Simulation summary

the reaction CHOH* → COH* + H* on Rh(100) by r²SCAN+rVV10//rev-vdW-DF2 (remark: not checked against measurements) -> ΔE$_{r}$ (each adsorbed species calculated separately) -0.82 eV
amorphous GeSe2, reaction Ge-Se + H2O → Ge-OH + H-Se of one molecule with one Ge-Se bond, at one 2.4 Å bond picked as typical, with the attacked Ge bonded to 4 Se, and the leaving Se to 2 Ge at an angle of 101° to the bond by PBE0-D3(BJ) on r²SCAN+rVV10 geometries (remark: the same calculation in r2SCAN+rVV10 missed its lab check on reaction energies; a learned potential made the glass) -> energy of the product minus that of the free molecule plus the empty glass 0.60 eV
glassy GeS$_{2}$, reaction Ge-S + NH3 → Ge-NH2 + H-S of one molecule with one Ge-S bond, mean over 3 typical bonds by r²SCAN+rVV10 (remark: this method missed its lab check on reaction energies; a learned potential made the glass) -> energy of the product minus that of the free molecule plus the empty glass 0.59 eV
elementary step *SiCl$_{3}$N(CH$_{3}$)$_{2}$ → *SiCl$_{2}$N(CH$_{3}$)$_{2}$ + *Cl on tetragonal-phase MoSi$_{2}$(110) with mixed Mo/Si termination by optB88-vdW//rev-vdW-DF2 (remark: not checked against measurements) -> ΔE$_{r}$ (each adsorbed species calculated separately) -0.72 eV
amorphous AlOF, ligand transfer F* + HCOOH → HCOO* + HF, which hands HCOO to a top Al atom (originally bonded to 4 F and 2 O), 1.39 nm² cell by RPBE//r²SCAN+rVV10 (remark: not checked against measurements; one site of one small amorphous model; the starting site has a lower form) -> ΔE (separated reactants → separated products, most stable surface structure found) 0.27 eV
reaction Ni(EtCp)* + H* → Ni* + EtCpH* on Al-terminated NiAl(100), EtCpH: 1-ethylcyclopentadiene by rev-vdW-DF2 (remark: this method puts whole depositions too far uphill) -> ΔE$_{r}$ (each adsorbed species calculated separately) 0.19 eV
HCHO(a) → HCO(a) + H(a) on Ir(111) precovered with 1.9 hexafluoroacetylacetonato ligands/nm², 1.61 nm² cell, hfac: hexafluoroacetylacetonate by rev-vdW-DF2 (remark: not checked against measurements) -> ΔE$_{r}$ (each adsorbed species calculated separately) -0.55 eV
step Al(C$_{2}$H$_{5}$)I* → AlI* + C$_{2}$H$_{5}$* on the θ phase of CuAl$_{2}$, (101) facet, Al/Cu-terminated by optB88-vdW//rev-vdW-DF2 (remark: this method puts whole depositions too far uphill) -> ΔE$_{r}$ (each adsorbed species calculated separately) 0.21 eV
decomposition of SiH$_{2}$Cl$_{2}$* to SiH$_{2}$Cl* + Cl* on Ru/Si-terminated RuSi(110) in the CsCl structure type, preloaded with 14.4 Si/nm², 0.97 nm² cell by RPBE//rev-vdW-DF2 (remark: not checked against measurements; the surface itself rearranges) -> ΔE$_{r}$ (each adsorbed species calculated separately) -0.43 eV
decomposition of chemisorbed or physisorbed CH$_{3}$C(CH)NCCHN to surface-bound CH$_{2}$C(CH)NCCHN and H on Co/Si-terminated CoSi$_{2}$(110) by rev-vdW-DF2 (remark: not checked against measurements) -> ΔE$_{r}$ (each adsorbed species calculated separately) 0.41 eV
glassy As$_{2}$Se$_{3}$, reaction As-As + HCl → As-Cl + H-As of one molecule with one As-As bond, mean over 3 typical bonds by r²SCAN on r²SCAN+rVV10 geometries (remark: the same calculation in r2SCAN+rVV10 missed its lab check on reaction energies; a learned potential made the glass; many such bonds gave no path; at some sites the attacked bond doesn't fully break) -> energy of the product minus that of the free molecule plus the empty glass 0.56 eV
loss of one H atom from adsorbed HCOOH to the Ru(0001) surface, leaving HCOO* and H*, at a CH$_{2}$CHCH$_{2}$ precoverage of 2.9 per nm², 1.02 nm² cell by RPBE//rev-vdW-DF2 (remark: not checked against measurements) -> ΔE$_{r}$ (each adsorbed species calculated separately) -0.96 eV
α-cristobalite SiO$_{2}$(101) surface with 4.9 single silanols/nm², etch step (*O)SiF3 + HF(g) + NH3(g) → *OH + NH3(g) + SiF4(g) (HF breaking the last Si-O back bond, with NH3 as the proton's relay), 1.63 nm² cell by rev-vdW-DF2//r²SCAN+rVV10 (remark: not checked against measurements) -> overall reaction energy (isolated reactants to isolated products) 0.03 eV, ΔE$_{rxn}$ (separated reactants → separated products, best site found) -0.07 eV, reaction energy before product desorption (relative to isolated reactants) -1.04 eV, E$_{des}$ (both gaseous products together) 1.07 eV
Si(111) with one H on each top Si atom, etch step (*Si)SiF3 + F(g) → *Si• + SiF4(g) (F• breaking the last Si-Si back bond), 1.15 nm² cell by HSE06-D3(BJ)//r²SCAN+rVV10 (remark: not checked against measurements) -> overall reaction energy, separated reactants to separated products -3.50 eV
hydroxylated α-Al$_{2}$O$_{3}$ substrate, (0001) face, bridging OH site density 15.3 nm⁻², reaction O-H* + Hf(NEtMe)4 → O-Hf(NEtMe)3* + HNEtMe (first ligand exchange), 1.37 nm² cell by RPBE//r²SCAN+rVV10 (remark: not checked against measurements) -> reaction energy from separated reactants to separated products, best site found -0.20 eV
surface reaction NiHCl* + H* ⟶ NiCl* + H$_{2}$* on the Ni(111) slab by rev-vdW-DF2 (remark: this method puts whole depositions too far uphill) -> ΔE$_{r}$ (each adsorbed species calculated separately) 0.96 eV
glassy Si$_{4}$O$_{5}$N$_{2}$, reaction Si-N + H2 → Si-H + H-N of one molecule with one Si-N bond, at one 1.71 Å bond picked as typical, with the attacked Si bonded to 1 O and 3 N, and the leaving N to 3 Si at angles of 113° and 119° to the bond by r²SCAN+rVV10 (remark: this method missed its lab check on reaction energies; a learned potential made the glass; the attacked bond doesn't fully break) -> energy of the product minus that of the free molecule plus the empty glass 1.91 eV
(100) HfF$_{4}$ surface, ligand transfer F* + Al(CH3)3 → CH3* + AlF(CH3)2, which hands CH3 to a top Hf atom (originally bonded to 6 F; already with 1 CH3 in place of as many F), 1.52 nm² cell by r²SCAN+rVV10 (remark: not checked against measurements; the product has a lower form) -> overall reaction energy, separated reactants to separated products 0.79 eV, ΔE$_{des}$ of the gaseous product 2.19 eV
reaction Zr(MeCp)2* → Zr(cyclo[C(CH3)CHCCHCH])(MeCp)* + H* on Al-terminated D023-ZrAl3(110) by r²SCAN+rVV10//rev-vdW-DF2 (remark: this method puts whole depositions too far uphill; an adsorbate's ring lies on the surface, and has nearly left its metal) -> ΔE$_{r}$ (each adsorbed species calculated separately) -0.36 eV
hydroxylated monoclinic ZrO2(-111), with 4.5 bridging OH per nm², reaction O-AlMe(OiPr)* + H2O → O-Al(OH)(OiPr)* + CH4 (co-reactant's ligand exchange; following O-H* + AlMe2(OiPr) → O-AlMe(OiPr)* + CH4; the grafted Al is bonded to two O of the surface), 1.33 nm² cell by HSE06-D3(BJ)//r²SCAN+rVV10 (remark: not checked against measurements) -> overall reaction energy ΔE (isolated reactants → isolated products) -1.47 eV, overall reaction energy at the most favourable site found (isolated reactants → isolated products) -1.52 eV, reaction energy ΔE$_{r}$ before product desorption, referenced to the separated reactants -1.64 eV, volatile by-product desorption energy 0.17 eV
Si$_{0.5}$Ge$_{0.5}$(100)(2×1) with two H per dimer (one on each atom), etch step (*Ge)SiH3 + *Ge-H → *Ge + *Ge + SiH4(g) (SiH4 leaving, with a neighbour's H; once the site has reacted with 2 H2), at the Si that starts bonded to H at 1.48, H at 1.48, H at 1.49 and Ge at 2.39 Å, whose 2.39 Å bond breaks, 1.22 nm² cell by r²SCAN+rVV10 (remark: not checked against measurements; may include the relief of strain in an etched pit; one random arrangement of the alloy) -> ΔE$_{rxn}$ to the adsorbed (pre-desorption) products 0.84 eV
otherwise clean InP(110), reaction CH3* + H* → CH4(g) (recombinative desorption) at two bonded surface atoms (In-CH3 and P-H), 1.47 nm² cell by r²SCAN+rVV10 (remark: not checked against measurements) -> net reaction energy to the desorbed, separated products -0.09 eV, reaction energy with products still adsorbed -0.31 eV, energy of desorption of the gaseous product 0.22 eV
Si$_{3}$H$_{8}$* → SiH$_{3}$SiH$_{2}$SiH$_{2}$* + H* on the Ni/Si-terminated NiSi(010) surface (lattice parameters b < a < c) by RPBE//rev-vdW-DF2 (remark: not checked against measurements; an adsorbate has partly split) -> ΔE$_{r}$ (each adsorbed species calculated separately) -0.84 eV
the reaction Pt(CH3C(O)CHC(CH2)O)(acac)* → Pt(acac)* + CH3C(O)CHC(CH2)O* on Pt(111), acac: acetylacetonate by r²SCAN+rVV10//rev-vdW-DF2 (remark: this method puts whole depositions too far uphill) -> ΔE$_{r}$ (each adsorbed species calculated separately) 0.66 eV
hydroxylated monoclinic HfO2(001), with 7.6 bridging OH per nm², reaction O-H* + O-AlMe(OiPr)* → (O)2Al(OiPr)* + CH4 (later ligand exchange; following O-H* + AlMe2(OiPr) → O-AlMe(OiPr)* + CH4; the grafted Al is bonded to two O and one OH of the surface), 1.06 nm² cell by RPBE//r²SCAN+rVV10 (remark: not checked against measurements) -> E(separated products) − E(initial state) -0.32 eV, ΔE$_{rxn}$ to the adsorbed products, prior to product desorption -0.17 eV, volatile by-product desorption energy -0.15 eV
wurtzite-phase ZnO(0001) ALD starting surface with 5.6 bridging hydroxyls (OH) per nm², reaction OH* + phenol → OPh* + H2O (surface group's replacement), 1.08 nm² cell by HSE06-D3(BJ)//r²SCAN+rVV10 (remark: not checked against measurements; the polar slab has an unscreened field; the product isn't quite the equation's) -> reaction energy ΔE, separated reactants → separated products -0.62 eV, energy of the adsorbed products relative to the separated reactants, before desorption -1.97 eV, energy of desorption of the gaseous product 1.35 eV
SiHCl$_{3}$* → SiHCl$_{2}$* + Cl* on Co/Si-terminated CoSi(100) with 0.6 iPr-dad per nm², 1.56 nm² cell, iPr-dad: 1,4-diisopropyl-1,4-diazabutadiene by r²SCAN+rVV10//rev-vdW-DF2 (remark: not checked against measurements; the energy of spin polarization is rev-vdW-DF2's; the slab's lower magnetic state isn't used) -> ΔE$_{r}$ (each adsorbed species calculated separately) -0.44 eV
the reaction SiCl3F* → SiCl2F* + Cl* on Si/Ti-terminated Ti5Si3(0001) by optB88-vdW//rev-vdW-DF2 (remark: not checked against measurements; the program warned about an electronic state) -> ΔE$_{r}$ (each adsorbed species calculated separately) -1.97 eV
reaction Rh(C$_{2}$H$_{4}$)$_{2}$* → Rh(C$_{2}$H$_{4}$)* + C$_{2}$H$_{4}$* on Al/Rh-terminated RhAl(110) precovered with 4.0 Al(CH$_{3}$) per nm², 1.01 nm² cell by rev-vdW-DF2 (remark: this method puts whole depositions too far uphill; an adsorbed state may be short-lived; the layer rearranges into a lower form than its reference) -> ΔE$_{r}$ (each adsorbed species calculated separately) -1.14 eV
*MoN(PF$_{3}$)$_{3}$ → *MoN(PF$_{3}$)$_{2}$ + *PF$_{3}$ on β-Mo$_{2}$N(001) (Mo/N-terminated) by r²SCAN+rVV10//rev-vdW-DF2 (remark: this method puts whole depositions too far uphill; the program warned about an electronic state) -> ΔE$_{r}$ (each adsorbed species calculated separately) -0.10 eV
glassy Hf$_{2}$Si$_{2}$O$_{5}$N$_{2}$, reaction Hf-N + H2 → Hf-H + H-N of one molecule with one Hf-N bond, at one 2.41 Å bond picked as typical, with the attacked Hf bonded to 5 O and 3 N, and the leaving N to 2 Si and 2 Hf at angles of 90°, 97° and 129° to the bond by r²SCAN on r²SCAN+rVV10 geometries (remark: the same calculation in r2SCAN+rVV10 missed its lab check on reaction energies; a learned potential made the glass; other bonds change too; the search is unsure in glasses with a metal; the attacked bond doesn't fully break; the search may have missed a lower form; the product is barely a minimum) -> energy of the product minus that of the free molecule plus the empty glass 2.48 eV
dissociation of Al(CH$_{3}$CH(CH$_{2}$)CH$_{3}$)3* into Al(CH$_{3}$CH(CH$_{2}$)CH$_{3}$)2* and CH$_{3}$CH(CH$_{2}$)CH$_{3}$* on Al-terminated RuAl(100) by rev-vdW-DF2 (remark: this method puts whole depositions too far uphill) -> ΔE$_{r}$ (each adsorbed species calculated separately) 0.10 eV